Cu₃F₂O₆Te₂ in C2/m, No. 12 was studied in HSE06, where its calculated band gap of the monolayer equals 3.45 eV.
Within r2SCAN+rVV10, GeSb₂Se₄ in R-3m, No. 166 is found to have a calculated band gap of the monolayer of 0.78 eV, a calculated minimum direct band gap of the monolayer of 0.92 eV and a calculated monolayer bandgap with SOC of 0.69 eV.
GaSe in R3m, No. 160 was studied in HSE06, where its calculated band gap of the monolayer equals 2.97 eV.
YSI in Pmmn was studied in HSE06, where its calculated band gap of the monolayer equals 3.77 eV.
PaOSeI in R3m was studied in r2SCAN+rVV10, where its calculated band gap of the monolayer equals 1.02 eV, its calculated minimum direct band gap of the monolayer equals 1.14 eV and its calculated monolayer bandgap with SOC equals 0.52 eV.
Br₂CdSe₆ in C2/m, No. 12 was studied in HSE06, where its calculated band gap of the monolayer equals 2.18 eV.
Within HSE06, F₄NiSn in C2, No. 5 is found to have a calculated band gap of the monolayer of 5.32 eV.
CaMn3Cl8 in R-3m was studied in HSE06, where its calculated band gap of the monolayer equals 4.93 eV.
C₁₂H₈N₄Nd₂O₁₄ in C2/c, No. 15 was studied in HSE06 (remark: 4f levels left out), where its calculated band gap of the monolayer equals 4.60 eV.
C₉H₄CoN₂O₄ in P2₁/c, No. 14 was studied in HSE06, where its calculated band gap of the monolayer equals 4.22 eV.
Br₈Ca₃Sn in R-3m, No. 166 was studied in HSE06, where its calculated band gap of the monolayer equals 3.95 eV.
Within r2SCAN+rVV10, Cl₂I₄In₂U in C2/m, No. 12 is found to have a calculated band gap of the monolayer of 1.13 eV, a calculated minimum spin-conserving direct band gap of the monolayer of 1.13 eV and a calculated monolayer bandgap with SOC of 0.93 eV.